First-principles data

MoNiSi2 (molybdenum nickel silicide) (Cm) by MACE-MPA-0 (machine-learned potential) => compression modulus 169 GPa
Ir2CoGa intermetallic (P4/mmm) by DFT-HSE06 (remark: not the ground state; doubtful) => compression modulus 252 GPa
Mn2CoGa intermetallic (P4mm) by MACE-MPA-0 (machine-learned potential) => compression modulus 106 GPa
Ba3Sc4O9 (barium scandium oxide) (R-3) by MACE-MPA-0+D3(BJ) (machine-learned potential) => compression modulus 125 GPa
Hf3TaPd2Sb6 (hafnium tantalum palladium antimonide) (Fmm2) by PET-MAD-S 1.6 (machine-learned potential) => compression modulus 109 GPa
Ti2Ge5C7 (R3m) by DFT-PBEsol => compression modulus 177 GPa
Sc3AuIn2 intermetallic (P4/mmm) by DFT-PBEsol => compression modulus 82 GPa
SrMg2TeO6 (R-3) by MACE-MPA-0+D3(BJ) (machine-learned potential) => compression modulus 132 GPa
MgLaGe2 (magnesium lanthanum germanide) (P4/mmm) by DFT-PBEsol => compression modulus 65 GPa
SrCaAu2Sn2 intermetallic (P-3m1) by DFT-HSE06 => compression modulus 55 GPa
Ca2AgSn (P4/mmm) by DFT-PBEsol => compression modulus 43 GPa
CsRbBr2F2 (I4mm) by PET-MAD-S 1.6 (machine-learned potential) => compression modulus 21 GPa
ZrNbTi2N4 (zirconium niobium titanium nitride) (Pmm2) by DFT-PBEsol => compression modulus 293 GPa
YTi3B8 (yttrium titanium boride) (P6/mmm) by DFT-PBEsol => compression modulus 234 GPa
In3P2As (C222) by PET-OMAD-S+D3(BJ) (machine-learned potential) => compression modulus 66 GPa
Co7In intermetallic (Fm-3m) by DFT-PBEsol => compression modulus 196 GPa
BaRuAs2 (R-3m) by DFT-PBEsol => compression modulus 84 GPa
SrLaAg2Pb2 intermetallic (P-3m1) by DFT-PBEsol => compression modulus 45 GPa
RbKSe (Pnma) by HSE12s => compression modulus 17 GPa
In4P3Te (Pm-3m) by PET-OMAD-S (machine-learned potential) => compression modulus 71 GPa
CaS2 (calcium sulfide) (I4/mcm) by DFT-PBEsol => compression modulus 62 GPa
Ag3In2I5 (silver indium iodide) (C2/m) by PET-MAD-S 1.6 (machine-learned potential) => compression modulus 21 GPa
In3PSb2 (Pmm2) by PET-OMat-S (machine-learned potential) => compression modulus 42 GPa
MgHg4Se5 (I-4m2) by DFT-PBEsol => compression modulus 50 GPa
Mn2FeIn (P4/mmm) by DFT-HSE06 (remark: doubtful: this method may have relaxed the cell to another structure than the given one) => compression modulus 82 GPa
BeSiP2 (I-42d) by PET-OMAD-S (machine-learned potential) => compression modulus 93 GPa
Pt3Zn5 intermetallic (Cmmm) by DFT-PBEsol => compression modulus 175 GPa
Sc3As2S (P-3m1) by PET-OMAD-S (machine-learned potential) => compression modulus 89 GPa
ordered GaTe0.5Se0.5 (R3m) by PBEsol+D3 => compression modulus 34 GPa
CsVP2 (cesium vanadium phosphide) (Fd-3m) by DFT-PBEsol => compression modulus 48 GPa
Ni2PtAg3Bi6 intermetallic (R-3) by PET-OMat-S (machine-learned potential) => compression modulus 66 GPa
SrMgPd2 intermetallic (R-3m) by DFT-HSE06 => compression modulus 45 GPa